Calculated properties

At the r2SCAN+rVV10 level, wurtzite Al0.67Sc0.33N with Ti on 4.17% of the cation sites and C on 4.17% of the anion sites (stress-free, one quasi-random Al30Sc16Ti2C2N46 cell) (remark: this method missed its lab check) shows an ε∞ perpendicular to c of 5.27 and an ion-clamped dielectric constant parallel to c of 5.54.
At the r2SCAN level, Mg and Ta co-doped wurtzite AlN (33.3% and 16.7% of cation sites, respectively) (zero pressure, one Al₂₄Mg₁₆Ta₈N₄₈ SQS) (remark: the same calculation in r2SCAN+rVV10 missed its lab check) shows an ε∞ perpendicular to c of 4.92 and an ion-clamped dielectric constant parallel to c of 5.34.
At the PBEsol level, wurtzite AlN with Ca on 8.33% of the cation sites and Ta on 4.17% of the cation sites (stress-free, one quasi-random Al42Ca4Ta2N48 cell) (remark: the same calculation in r2SCAN+rVV10 missed its lab check) shows an ε∞ perpendicular to c of 4.89 and an ion-clamped dielectric constant parallel to c of 5.14.
According to PBEsol, wurtzite Al₀.₆₇Sc₀.₃₃N with 8.33% Mg on the cation sublattice and 8.33% O on the anion sublattice (zero pressure, one Al₂₈Sc₁₆Mg₄N₄₄O₄ SQS) (remark: the same calculation in r2SCAN+rVV10 missed its lab check) has an ε∞ perpendicular to c of 5.28 and an ion-clamped dielectric constant parallel to c of 5.58.
According to r2SCAN, wurtzite AlN alloyed with La at 8.33% of the cation sites ((0001) film, -1% biaxial strain, one Al₄₄La₄N₄₈ SQS) (remark: the same calculation in r2SCAN+rVV10 missed its lab check) has an ε∞ perpendicular to c of 4.64 and an ion-clamped dielectric constant parallel to c of 4.81.
According to PBEsol, wurtzite GaN with Zn on 12.5% of the cation sites and Sn on 12.5% of the cation sites (stress-free, one quasi-random Ga36Zn6Sn6N48 cell) (remark: the same calculation in r2SCAN+rVV10 missed its lab check; the gap is narrow, which makes responses unsure) has an ε∞ perpendicular to c of 6.88 and an ion-clamped dielectric constant parallel to c of 7.18.
At the PBEsol level, wurtzite AlN alloyed with Y at 33.3% of the cation sites ((0001) film, +1% biaxial strain, one Al₃₂Y₁₆N₄₈ SQS) (remark: the same calculation in r2SCAN+rVV10 missed its lab check) shows an ε∞ perpendicular to c of 5.68 and an ion-clamped dielectric constant parallel to c of 5.80.
At the LDA level, wurtzite GaN alloyed with B at 16.7% of the cation sites (zero pressure, one Ga₄₀B₈N₄₈ SQS) (remark: the same calculation in r2SCAN+rVV10 missed its lab check) shows an ε∞ perpendicular to c of 5.60 and an ion-clamped dielectric constant parallel to c of 5.82.
According to PBEsol, wurtzite Al0.75Sc0.25N with Ge on 6.25% of the cation sites and compensating vacancies on 2.08% of the cation sites (stress-free, one quasi-random Al32Sc12Ge3N48 cell) (remark: the same calculation in r2SCAN+rVV10 missed its lab check) has an ε∞ perpendicular to c of 5.29 and an ion-clamped dielectric constant parallel to c of 5.56.
At the HSE06 level, wurtzite GaN with Ca on 12.5% of the cation sites and Si on 12.5% of the cation sites (stress-free, one quasi-random Ga36Ca6Si6N48 cell) (remark: the same calculation in r2SCAN+rVV10 missed its lab check) shows an ε∞ perpendicular to c of 5.04 and an ion-clamped dielectric constant parallel to c of 5.13.
According to PBEsol, wurtzite AlN alloyed with B at 16.7% of the cation sites ((0001) film, -2% biaxial strain, one Al₄₀B₈N₄₈ SQS) (remark: the same calculation in r2SCAN+rVV10 missed its lab check) has an ε∞ perpendicular to c of 4.63 and an ion-clamped dielectric constant parallel to c of 4.94.
At the r2SCAN level, wurtzite ZnO alloyed with Mg at 16.7% of the cation sites ((0001) film, -2% biaxial strain, one Zn₄₀Mg₈O₄₈ SQS) (remark: the same calculation in r2SCAN+rVV10 missed its lab check) shows an ε∞ perpendicular to c of 3.91 and an ion-clamped dielectric constant parallel to c of 4.05.
At the LDA level, wurtzite GaN with Ca on 16.7% of the cation sites and Ti on 16.7% of the cation sites (stress-free, one quasi-random Ga32Ca8Ti8N48 cell) (remark: the same calculation in r2SCAN+rVV10 missed its lab check) shows an ε∞ perpendicular to c of 6.51 and an ion-clamped dielectric constant parallel to c of 6.69.
At the LDA level, Mg and Mo co-doped wurtzite GaN (6.25% and 2.08% of cation sites, respectively) (zero pressure, one Ga₄₄Mg₃MoN₄₈ SQS) (remark: the same calculation in r2SCAN+rVV10 missed its lab check) shows an ε∞ perpendicular to c of 5.92 and an ion-clamped dielectric constant parallel to c of 6.18.
According to PBEsol, wurtzite ZnO alloyed with Mg at 50% of the cation sites ((0001) film, -2% biaxial strain, one Zn₂₄Mg₂₄O₄₈ SQS) (remark: the same calculation in r2SCAN+rVV10 missed its lab check) has an ε∞ perpendicular to c of 3.74 and an ion-clamped dielectric constant parallel to c of 3.85.
At the PBEsol level, wurtzite Al0.75Sc0.25N with B on 8.33% of the cation sites ((0001) film at +2% biaxial strain, one quasi-random Al32Sc12B4N48 cell) (remark: the same calculation in r2SCAN+rVV10 missed its lab check) shows an ε∞ perpendicular to c of 5.38 and an ion-clamped dielectric constant parallel to c of 5.63.